{"formula": "Al0.0625Ga0.9375As0.5P0.0625Sb0.4375–MgS0.0625Se0.9375 heterointerface on InP(110)", "xc": "HSE06 with spin–orbit coupling", "remark": "this method failed a lab check: barrier for electrons", "conduction band discontinuity ΔEc (positive if higher in MgS0.0625Se0.9375) [eV]": 0.437}
{"formula": "L12 ScRh3 (110) grown on bixbyite Dy2O3 (110)", "xc": "r2SCAN+rVV10", "d_min (film–substrate) [Å]": 2.06, "potential step due to the interface dipole [eV]": 1.82}